Calculated properties

Compound; Symmetry; Method; Result
GeMo2Si3N8; Pm; r²SCAN; volumetric mass density 5.06 g/cm^3
PrBi2O4I; P4/mmm; GGA-PBE; "volumetric mass density 7.80 g/cm^3; E_compound − E_competing phases -67 meV per atom"
Li2CoBr4; Cmmm; r²SCAN+rVV10; "volumetric mass density 4.19 g/cm^3; E_compound − E_competing phases 9 meV per atom; cohesive energy per atom 3.27 eV/atom"
ZrTiIn2; P4/mmm; r²SCAN; "volumetric mass density 7.45 g/cm^3; cohesive energy per atom 4.13 eV/atom; density of states at the Fermi level 0.591 per eV per atom"
RhPd3; Pm-3m; GGA-PBE; "volumetric mass density 11.70 g/cm^3; E_compound − E_competing phases 75 meV per atom; cohesive energy per atom 4.14 eV/atom; density of states at the Fermi level 1.89 per eV per atom"
ReFe2Be20; Fd-3m; r²SCAN; "volumetric mass density 3.99 g/cm^3; cohesive energy per atom 4.09 eV/atom; density of states at the Fermi level 0.282 per eV per atom"
Ba2BiI; R-3m; r²SCAN; "volumetric mass density 5.34 g/cm^3; cohesive energy per atom 3.50 eV/atom"
PdPt3; I4/mmm; GGA-PBE; "volumetric mass density 18.51 g/cm^3; E_compound − E_competing phases -3 meV per atom; cohesive energy per atom 5.10 eV/atom; density of states at the Fermi level 2.17 per eV per atom"
AcAuSn; P63mc; r²SCAN; "volumetric mass density 10.35 g/cm^3; E_compound − E_competing phases -125 meV per atom; cohesive energy per atom 4.34 eV/atom; density of states at the Fermi level 0.22 per eV per atom"
CrVF5; C2/c; GGA-PBE; "volumetric mass density 3.69 g/cm^3; E_compound − E_competing phases 121 meV per atom; cohesive energy per atom 4.72 eV/atom"
La2Os2I; P63/mmc; r²SCAN+rVV10; "volumetric mass density 9.10 g/cm^3; E_compound − E_competing phases -40 meV per atom; cohesive energy per atom 6.08 eV/atom; density of states at the Fermi level 1.16 per eV per atom"
Rh2InPb2; P63/mmc; r²SCAN; "volumetric mass density 10.96 g/cm^3; cohesive energy per atom 3.89 eV/atom; density of states at the Fermi level 0.59 per eV per atom"